Crystal & Case & Method & Remark & Result \\
\hline
an adlayer of EtCp on Al-terminated NiAl(100) & 1.49 nm² cell & r2SCAN+rVV10//rev-vdW-DF2 & not checked against measurements & mean formation energy per adsorbate (0.7 per nm², against CH4(g) and H2(g)) 5.40 eV; mean formation energy per adsorbate (1.3 per nm², against CH4(g) and H2(g)) 5.43 eV; mean formation energy per adsorbate (2.0 per nm², against CH4(g) and H2(g)) 5.48 eV; mean formation energy per adsorbate (2.7 per nm², against CH4(g) and H2(g)) 5.61 eV; mean formation energy per adsorbate (3.3 per nm², against CH4(g) and H2(g)) 6.20 eV; mean formation energy per adsorbate (4.0 per nm², against CH4(g) and H2(g)) 6.59 eV \\
an adlayer of NH2 on Al-terminated D023-ZrAl3(110) & 1.47 nm² cell & optB88-vdW//rev-vdW-DF2 & not checked against measurements; the surface itself rearranges; may be far too high, as forms that rebuild the surface were set aside & mean formation energy per adsorbate (12.2 per nm², against NH3(g) and H2(g)) -0.75 eV; mean formation energy per adsorbate (14.3 per nm², against NH3(g) and H2(g)) -0.64 eV; mean formation energy per adsorbate (16.3 per nm², against NH3(g) and H2(g)) -0.36 eV \\
an adlayer of acac on Al/Cu-terminated η2-CuAl(001) (axes b < c < a) & 1.23 nm² cell, acac: acetylacetonate & r2SCAN+rVV10//rev-vdW-DF2 & not checked against measurements & mean formation energy per adsorbate (0.8 per nm², against CH4(g), H2O(g) and H2(g)) 3.45 eV; mean formation energy per adsorbate (1.6 per nm², against CH4(g), H2O(g) and H2(g)) 3.47 eV; mean formation energy per adsorbate (2.4 per nm², against CH4(g), H2O(g) and H2(g)) 3.49 eV; mean formation energy per adsorbate (3.2 per nm², against CH4(g), H2O(g) and H2(g)) 3.69 eV; mean formation energy per adsorbate (4.1 per nm², against CH4(g), H2O(g) and H2(g)) 4.07 eV \\
NH$_{2}$ adsorbed on Si/Ti-terminated Ti$_{5}$Si$_{3}$(0001) & supercell area of 1.44 nm² & RPBE//rev-vdW-DF2 & not checked against measurements; the surface itself rearranges; the program warned about an electronic state & mean formation energy per adsorbate (12.5 per nm², against NH3(g) and H2(g)) 0.20 eV \\